With PET-OMat-S (machine-learned potential), we obtain for CuAu-I Ga0.5Al0.5As (-2% (001) biaxial strain) an E(ε) − E(0) of 6.395 meV per atom and an average in-plane stress (tensile positive) of -2.212 GPa.
Calculations on FeNi6Pt (space group Fm-3m, cubic) (-1.5% (001) biaxial strain) with PET-OMat-S (machine-learned potential) yield an E(ε) − E(0) of 4.305 meV per atom and an average in-plane stress (tensile positive) of -4.055 GPa.
Calculations on a freestanding sheet of germanium phosphide (GeP) (biaxial strain ε_∥ = +2.4%) with DFT-PBEsol yield an E(ε) − E(0) of 10.79 meV per atom and a mean in-plane 2D stress (positive = tensile) of 2.164 N/m.
Calculations on Al10Ba10BiIn (space group Pmm2, orthorhombic) (+2.4% biaxial strain in (001), no Poisson relaxation) with SevenNet-l3i5 (machine-learned potential) yield an E(ε) − E(0) of 7.070 meV per atom and an average in-plane stress (tensile positive) of 1.362 GPa.
With PET-OMat-S (machine-learned potential), we obtain for ordered Cd0.5Zn0.5Se (space group Cm, monoclinic) (-0.8% (001) biaxial strain) an E(ε) − E(0) of 0.772 meV per atom and an average in-plane stress (tensile positive) of -0.584 GPa.
Calculations on Mo2S2SeTe (space group P3m1, trigonal) (-3% (0001) biaxial strain) with DFT (LDA) yield an E(ε) − E(0) of 29.08 meV per atom and an average in-plane stress (tensile positive) of -8.565 GPa.
With SevenNet-0 (machine-learned potential), we obtain for sodium niobate (NaNbO3) (space group R3m, rhombohedral) (-0.75% (0001) biaxial strain) an E(ε) − E(0) of 1.069 meV per atom and an average in-plane stress (tensile positive) of -1.754 GPa.
Calculations on cubic perovskite BaMoO3 (space group Pm-3m) (-2% biaxial strain in the (110) plane) with rev-vdW-DF2 yield an E(ε) − E(0) of 11.52 meV per atom and an average in-plane stress (tensile positive) of -7.066 GPa.